Simulation summary

When anatase-type zirconia is calculated with PBE, the relative energy (fluorite-type polymorph taken as zero) is -64.65 meV atom⁻¹.
We ran WC on rutile hafnium oxide and found that its relative energy (fluorite-type polymorph taken as zero) is -0.87 meV atom⁻¹.
We ran r2SCAN on CaF2 (space group P42/mnm) (remark: doubtful: it includes the strain energy of another functional's geometry) and found that its relative energy (fluorite-type polymorph taken as zero) is 82.83 meV atom⁻¹.